Calculated properties

formula & symmetry & system & method & remark & result \\
\hline
surface reaction *BF → *B + *F on the Mo(321) surface already carrying 23.4 boron atoms per nm² & - & surface cell area 1.11 nm² & harmonic transition-state theory on rev-vdW-DF2 & this method missed its lab check on clean surfaces' barriers; the surface itself rearranges; the layer rearranges into a lower form than its reference; the layer has a lower arrangement that the search missed & log10 of the site-normalized backward rate constant in s⁻¹ at unit coverages, 300 °C 7.7 \\
H-transfer step from adsorbed CCHCHCHO to the Ru(10$\bar{1}$1) surface, CCHCHCHO* → CCHCHCO* + H* & - & - & harmonic transition-state theory on RPBE//rev-vdW-DF2 & - & log10 of the forward rate coefficient in s⁻¹ at 200 °C 10.2; log10 of the forward rate coefficient in s⁻¹ at 300 °C 10.7; log10 of the forward rate coefficient in s⁻¹ at 400 °C 11.1; log10 of the site-normalized backward rate constant in s⁻¹ at unit coverages, 300 °C 6.6 \\
α-cristobalite SiO2(101) with 4.9 single silanols per nm² & - & reaction O-SiH3* + H2O2 → O-SiH2(OOH)* + H2 (co-reactant's ligand exchange; following O-H* + SiH3(NiPr2) → O-SiH3* + HNiPr2; the grafted Si is bonded to one O of the surface), 1.63 nm² cell & ωB97M-V//r2SCAN+rVV10 & r2SCAN+rVV10 missed its lab check on barriers; a lower path may exist & barrier height referenced to the adsorbed state 1.45 eV; TS energy vs. separated reactants 0.80 eV; energy barrier of the reverse surface reaction, from adsorbed products 1.85 eV \\
FE-phase HfO$_{2}$ (Pca21) with [Al] = 12.5% of cation sites, compensating [V_O] = 3.12% of O sites and the dopants filling consecutive cation c-planes one by one & - & no applied stress, Hf$_{28}$Al$_{4}$O$_{62}$ model cell, single-domain crystal, axis convention: 1 the longest axis, 3 parallel to P on the fluorite-referenced branch & DFT (LDA) & not checked against measurements; uncertain, as one strain is very soft & piezoelectric charge constant d33 -1.6 pm/V; piezoelectric charge constant d31 -3.2 pm/V; piezoelectric charge constant d32 -1.4 pm/V; piezoelectric charge constant d15 -3.7 pm/V; piezoelectric charge constant d24 13.9 pm/V \\
diamond cubic silicon & - & F$_\text{i}$-Pt$_\text{Si}$, charge 0, spin 1/2, about Cs symmetry, nucleus: Si with 4 Si at 2.36 Å, 5.93 Å from the atom with the most spin, mean of 2 alike & PBEsol on HSE06 geometries & not a gapped ground state in this method; sensitive to the k-mesh; the isotropic part lacks core polarization & Fermi-contact hyperfine coupling a for silicon-29 -23.1 MHz; anisotropic ²⁹Si hyperfine constant b (A∥ = a + 2b) -3.12 MHz \\
reaction Co(EtCp)2(g) + 2/3 Si3H8(g) → CoSi2(s) + 2 cyclo[C(CHCH3)CHCHCHCH](g) + 11/3 H2(g) & - & - & optB88-vdW//rev-vdW-DF2 & this method missed its lab check, putting depositions too far uphill & electronic energy of reaction 0.34 eV; reaction free energy at 200 °C with each gas at 1 bar -2.37 eV; reaction free energy at 300 °C with each gas at 1 bar -2.86 eV; reaction free energy at 400 °C with each gas at 1 bar -3.34 eV \\
non-crystalline In–Ga–Zn oxide with [In]:[Ga]:[Zn] = 2:1:1 & - & 12 O atoms (those within 4 Å of the defect) at an O vacancy holding one H (charge +1; as H on metal; the missing O was bonded to 2 In and 1 Ga; nearest metals In at 2.1 Å, In at 2.1 Å, Ga at 2.8 Å, Zn at 3.7 Å and Ga at 3.9 Å) & DFT-r2SCAN & not checked against measurements; a learned potential made the glass; includes a lasting rearrangement of the glass; without the cell's charged background, about 0.2 eV higher per unit of positive charge & mean initial-state ΔE$_{B}$(O 1s) relative to the same atoms with no defect 0.04 eV \\
otherwise H-covered Si(001)-2×1, with its top three layers of Ge & - & reaction Cl* + H* → HCl(g) (recombinative desorption) at the two atoms of one dimer (Ge-Cl and Ge-H), 2.36 nm² surface cell & r2SCAN+rVV10 & - & R(Cl-H) in the transition-state geometry, new bond 1.42 angstrom; d(Ge–H) at the TS (bond cleaved) 2.08 angstrom; d(Ge–Cl) at the TS (bond cleaved) 2.63 angstrom; lower bound on the imaginary mode frequency at the first-order saddle point 139 cm-1 \\
aqueous-phase conversion of [Ga(H$_{2}$O)$_{6}$]³⁺ to [Ga(S$_{2}$O$_{3}$)(H$_{2}$O)$_{5}$]⁺ by uptake of S$_{2}$O$_{3}$²⁻ and loss of H$_{2}$O & - & ligand, in any protonation state: thiosulfate & ωB97M-V/C-PCM//B3LYP-D4 with no outer waters & the same calculation in ωB97M-V/SMD missed its lab check & common logarithm of the equilibrium binding constant at 25 °C 24.0 \\
gas-phase ligand exchange between TiI4 and Zn(C2H5)2 to form Ti(C2H5)I3 and Zn(C2H5)I & - & - & ωB97M-V//ωB97X-D3(BJ) & - & quantum tunnelling correction factor at 100 °C from the Eckart model for the highest transition state 1; quantum tunnelling correction factor at 200 °C from the Eckart model for the highest transition state 1; quantum tunnelling correction factor at 300 °C from the Eckart model for the highest transition state 1; quantum tunnelling correction factor at 400 °C from the Eckart model for the highest transition state 1 \\
aluminum-doped Si$_{3}$Ge (P-4m2) containing 7.5×10²⁰ cm⁻³ of substitutional Al_Ge (6.25% of that sublattice) & - & long-range-ordered alloy, regularly spaced neutral dopants, constrained to the pristine r2SCAN cell & DFT-r2SCAN & not checked against measurements & direction-averaged linear strain of the lattice at zero stress 0.080 %; (c − c₀)/c₀ expected on cell optimisation 0.166 %; strain ⊥ c expected on cell optimisation 0.037 %; Δa/a per unit doping concentration 1.06 Å3; calculated band gap change due to dopant-induced lattice strain alone -0.001 eV \\
Os (osmium) & P6$_{3}$/mmc & freestanding [2$\bar{1}$$\bar{1}$0]-oriented nanowire, 1.53 nm in diameter,, 36-atom repeat unit & DFT-r2SCAN & this method missed its lab check on elements' work functions & WF 5.07 eV \\